Calculated properties

the gas-phase reaction [NiCl2]2 → 2 NiCl2 was studied in a collision-limit estimate on ωB97M-V//PBE0-D3(BJ) (remark: not checked against measurements; spin-contaminated; a ground state's spin is unsure), where its log10 of an upper bound on the high-pressure rate constant in s⁻¹ at 200 °C equals 2.8, its log10 of an upper bound on the high-pressure rate constant in s⁻¹ at 300 °C equals 5.3 and its log10 of an upper bound on the high-pressure rate constant in s⁻¹ at 400 °C equals 7.1.

the gas-phase reaction PCl2(NCO) → PCl2 + NCO was studied in a collision-limit estimate on r2SCAN-D4//PBE0-D3(BJ) (remark: not checked against measurements), where its log10 of an upper bound on the high-pressure rate constant in s⁻¹ at 200 °C equals -18.5, its log10 of an upper bound on the high-pressure rate constant in s⁻¹ at 300 °C equals -12.1 and its log10 of an upper bound on the high-pressure rate constant in s⁻¹ at 400 °C equals -7.6.

Within a collision-limit estimate on PBE0-D3(BJ), the gas-phase reaction ClF3 → ClF2 + F (remark: not checked against measurements) is found to have a log10 of an upper bound on the high-pressure rate constant in s⁻¹ at 200 °C of -3.1, a log10 of an upper bound on the high-pressure rate constant in s⁻¹ at 300 °C of 0.5 and a log10 of an upper bound on the high-pressure rate constant in s⁻¹ at 400 °C of 3.0.

Within a collision-limit estimate on ωB97M(2)//PBE0-D3(BJ), the gas-phase reaction IrBr2 → IrBr + Br (remark: not checked against measurements; spin-orbit coupling is treated only roughly) is found to have a log10 of an upper bound on the high-pressure rate constant in s⁻¹ at 200 °C of -20.9, a log10 of an upper bound on the high-pressure rate constant in s⁻¹ at 300 °C of -14.3 and a log10 of an upper bound on the high-pressure rate constant in s⁻¹ at 400 °C of -9.7.

Within a collision-limit estimate on CCSD(T)//PBE0-D3(BJ), the gas-phase reaction [InBr3]2 → 2 InBr3 (remark: not checked against measurements) is found to have a log10 of an upper bound on the high-pressure rate constant in s⁻¹ at 200 °C of 5.9, a log10 of an upper bound on the high-pressure rate constant in s⁻¹ at 300 °C of 8.2 and a log10 of an upper bound on the high-pressure rate constant in s⁻¹ at 400 °C of 9.8.

Within a collision-limit estimate on ωB97M(2)//PBE0-D3(BJ), the gas-phase reaction InMe2(OAc) → InMe2 + OAc (remark: not checked against measurements) is found to have a log10 of an upper bound on the high-pressure rate constant in s⁻¹ at 200 °C of -30.8, a log10 of an upper bound on the high-pressure rate constant in s⁻¹ at 300 °C of -22.0 and a log10 of an upper bound on the high-pressure rate constant in s⁻¹ at 400 °C of -15.9.

the gas-phase reaction [MgH2]2 → 2 MgH2 was studied in a collision-limit estimate on CCSD(T)//PBE0-D3(BJ) (remark: not checked against measurements), where its log10 of an upper bound on the high-pressure rate constant in s⁻¹ at 200 °C equals 1.1, its log10 of an upper bound on the high-pressure rate constant in s⁻¹ at 300 °C equals 3.6 and its log10 of an upper bound on the high-pressure rate constant in s⁻¹ at 400 °C equals 5.4.

Within a collision-limit estimate on CCSD(T)//PBE0-D3(BJ), the gas-phase reaction CoCp(CO)(OH2) → CoCp(OH2) + CO (remark: not checked against measurements; a ground state's spin is unsure; a large T1 diagnostic) is found to have a log10 of an upper bound on the high-pressure rate constant in s⁻¹ at 200 °C of 2.5, a log10 of an upper bound on the high-pressure rate constant in s⁻¹ at 300 °C of 5.1 and a log10 of an upper bound on the high-pressure rate constant in s⁻¹ at 400 °C of 6.9.